Computed values

hydroxylated hexagonal La2O3(0001) surface with 10.0 OH/nm², reaction OH* + NH3 → NH2* + H2O (surface group's replacement), 1.20 nm² cell; HSE06-D3(BJ)//r2SCAN+rVV10 (remark: not checked against measurements; a higher saddle may lie on the way; a lower path may exist; the product isn't quite the equation's; the saddle covers only a later part of the step; the saddle covers only part of the step); reverse reaction barrier relative to the adsorbed product state: 0.02 eV
amorphous multicomponent oxide with In, Ga and Zn cations in a mole ratio of 5:1:6, O atom (bonded to 1 In and 2 Zn; to 2 In and 2 Zn without the defect; 1.74 Å from the defect) at an O vacancy holding two H (charge +2; as one H on metal and a hydroxyl; the missing O was bonded to 2 In and 1 Ga; nearest metals Ga at 1.8 Å, In at 2.3 Å, In at 2.4 Å, Zn at 3.4 Å and Zn at 3.7 Å); DFT-r2SCAN (remark: not checked against measurements; a learned potential made the glass; without the cell's charged background, about 0.2 eV higher per unit of positive charge; with the core hole its sign may differ); initial-state contribution to the O 1s binding energy shift from the average over O atoms in the defect-free film: -0.07 eV; initial-state O 1s core-level binding energy shift relative to the same atom in the defect-free structure: -0.09 eV
4H-SiC(0001) with each surface Si atom singly terminated by hydrogen, band of the symmetric C-H stretch of CH3 bonded to N (6 modes per cell) at the reacting site after the step Si-H* + Hf(NMe2)4 → Si-Hf(NMe2)3* + HNMe2, 1.0 nm² cell; rev-vdW-DF2 (remark: not checked against measurements; the product may have lower forms); infrared band strength per cell for out-of-plane polarisation: 45 km/mol
single-layer SnS2 stacked on polar single-layer CuGaP2Se6, √3×√3 on 1×1 cells, rotated by 30°, the polar layer strained to fit, the polar layer's dipole towards SnS2, which lies on its side with the Cu; rev-vdW-DF2 (remark: not checked against measurements); valence band maximum of SnS2 relative to that of the polar layer: -1.103 eV; valence-band maximum (VBM) energy of SnS2 aligned to the vacuum beneath the polar layer: -6.985 eV; CBO (SnS2 CBM minus polar-layer CBM): -0.277 eV; EC of SnS2 relative to E_vac on the polar-layer side of the stack: -5.432 eV
periodic bulk crystal of MnCl2 (R-3m), etch reaction MnCl2(s) + CNCH3(g) → MnCl2(CNCH3)(g); HSE06-D3(BJ)//r2SCAN+rVV10 (remark: only r2SCAN+rVV10 has a lab check's verdict); total reaction energy per atom removed: 1.46 eV
α-quartz SiO2 (P3221), Al on Si's site next to As on Si's site, net spin 1 μB at charge -1 and 0 μB at charge -2; HISS (remark: one charge is never the lowest (negative U); the pair isn't bound at some charges; such barriers missed their lab check, and real ones can be far lower); ΔEb for electron capture, q = -1 (classical, from potential energy curves along the configuration coordinate): 0.07 eV; Marcus barrier for conduction-band electron capture by the -1 charge state: 0.11 eV; non-radiative hole-capture barrier by Marcus theory, starting from charge state -2: 2.42 eV
amorphous oxide of In and Ga in the atomic ratio 1:2, O atom (bonded to 2 In and 1 Ga; 3.77 Å from the defect) at interstitial H (charge -1; as a hydroxyl; nearest metals In at 2.5 Å, In at 2.5 Å, In at 2.5 Å, Ga at 2.9 Å and Ga at 3.1 Å); DFT-r2SCAN (remark: such values missed their lab check; a learned potential made the glass; metals trap two of the electrons, and in HSE06 such forms are almost never as stable as charge +1; includes a lasting rearrangement of the glass); ¹⁷O QCC (C_Q): 4.95 MHz; quadrupolar asymmetry: 0.51
hexagonal GaN, pair made of a Li-on-Ga substitution and a N vacancy, charge 0, spin 1/2, about Cs symmetry, nucleus: Li with 3 N at 1.95 to 1.96 Å, part of the defect, 3.51 Å from the atom with the most spin; DFT-HSE06 (remark: this charge is never the stable one); ⁷Li principal hyperfine coupling constant of smallest magnitude: 1.31 MHz; ⁷Li A-tensor eigenvalue with the second-largest absolute value: -2.25 MHz; ⁷Li principal hyperfine coupling constant of largest magnitude: -2.25 MHz
Ti2CN (I41/amd), Mn on N's site, an ordered alloy; optB86b-vdW on r2SCAN geometries (remark: not checked against measurements); solution energy of Mn relative to bulk Mn and N2: 7.38 eV
clean (111) surface of platinum, N atom (in C6H14NSi; bonded to 2 C and Si) of reacted SiH3(NiPr2) (split into C6H14NSi (on Pt) and 3 × H (on Pt)), coverage 0.94 per nm²; RPBE ΔSCF on r2SCAN+rVV10 geometries (remark: its lab check passed, but had no case like this; other products may be lower); N 1s core-level binding energy relative to EF (calibrated against one experimental peak): 397.86 eV
H_i in the interfacial region of HfO2 on Si(001), 0.6 Å into the amorphous HfO2 from interface 2, the lower (001) face of Si against HfO2, bonded to 1 O at charge +1, bonded to 1 Si at charge -1; HISS (remark: one site in one model; a metastable level in HSE06; the same calculation in HSE06 missed its lab check); thermodynamic transition level ε(0/-1) relative to the Si valence band maximum: 0.06 eV
β-phase ZrF4(100), ligand transfer F* + AlCl(CH3)2 → CH3* + AlFCl(CH3), which hands CH3 to a top Zr atom (originally bonded to 6 F; already with 1 CH3 in place of as many F), 1.54 nm² cell; r2SCAN+rVV10; Bader charge of the reacting F atom in the activated complex: -0.86 e; Bader charge of the reacting Al atom in the activated complex: 2.45 e; Bader charge of the reacting C atom in the activated complex: -0.58 e
(0001) face of alpha-phase Al2O3, hydroxylated to 5.1 terminally bound and 5.1 bridge-bonded OH per nm², Cl atom (bonded to Al of the surface) of reacted SiMe3Cl (split into C3H9Si (on O) and Cl (on Al)), coverage 0.73 per nm²; r2SCAN on r2SCAN+rVV10 geometries (remark: other products may be lower); net Bader charge of the chlorine atom in the ground state: -0.82 e; final-state partial charge on Cl from Bader analysis, including the charge of the core hole: 0.02 e; increase in the adsorbate's Bader electron population with the core hole (an overestimate of the charge transfer): 0.13
amorphous Ga-Zn oxide (Ga:Zn = 1:2), Ga atom (bonded to 4 O; 3.14 Å from the defect) at an O vacancy holding one H (charge -1; as H on metal; the missing O was bonded to 1 Ga and 2 Zn; nearest metals Zn at 1.4 Å, Ga at 1.6 Å, Zn at 2.3 Å, Zn at 3.2 Å and Zn at 3.3 Å); DFT-r2SCAN (remark: not checked against measurements; a learned potential made the glass; metals trap two of the electrons, and in HSE06 such forms are almost never as stable as charge +1; without the cell's charged background, about 0.2 eV higher per unit of positive charge; with the core hole its sign may differ); initial-state contribution to the Ga 1s binding energy shift from the average over Ga atoms in the defect-free film: 0.10 eV; initial-state Ga 1s core-level binding energy shift relative to the same atom in the defect-free structure: 0.40 eV
gas-phase oxidative addition Mo(EtCp)2 + HI → MoH(EtCp)2I; ωB97X-D3(BJ); Mo Hirshfeld charge (first reactant): 0.36 e; separation between the I and H atoms of the second reactant's reacting bond: 1.61 Å; BO_Mayer(I–H) of the reacting bond in reactant 2: 0.99; Hirshfeld atomic charge q(I) in the second reactant: -0.06 e
gaseous Cr(CO)4(CNMe), name: tetracarbonyl(methyl isocyanide)chromium; binary-encounter-Bethe (BEB) theory on Hartree-Fock orbitals with an ωB97M-V threshold (remark: not checked against measurements; its ionization threshold is unsure); electron-impact total ionization cross section (TICS) at 8 eV: 0.244 Å²; electron-impact total ionization cross section (TICS) at 10 eV: 0.974 Å²; electron-impact total ionization cross section (TICS) at 12 eV: 1.65 Å²; electron-impact total ionization cross section (TICS) at 15 eV: 2.60 Å²; electron-impact total ionization cross section (TICS) at 20 eV: 5.62 Å²; electron-impact total ionization cross section (TICS) at 30 eV: 11.9 Å²